Simulation summary

the reaction Ru(tmm)(CO)3* → Ru(CO)3* + tmm* on Ru(0001) precovered with 1.9 tmm per nm² (1.59 nm² cell, tmm: trimethylenemethane) was studied in harmonic transition-state theory on RPBE//rev-vdW-DF2 (remark: DFT didn't follow the whole path; may be too fast, as any rise to the separated fragments isn't counted), where its log10 of the forward rate constant in s⁻¹ at 200 °C equals -3.5, its log10 of the forward rate constant in s⁻¹ at 300 °C equals -0.7, its log10 of the forward rate constant in s⁻¹ at 400 °C equals 1.4 and its log10 of the reactive sticking coefficient at 300 °C, neglecting site blocking by the layer equals -17.5.

Within harmonic transition-state theory on RPBE//rev-vdW-DF2, NHN* dissociation to NH* + N* at the (321) surface of molybdenum is found to have a log10 of the forward rate constant in s⁻¹ at 200 °C of 11.9, a log10 of the forward rate constant in s⁻¹ at 300 °C of 12.1, a log10 of the forward rate constant in s⁻¹ at 400 °C of 12.3 and a log10 of the site-normalized backward rate constant in s⁻¹ at unit coverages, 300 °C of -8.2.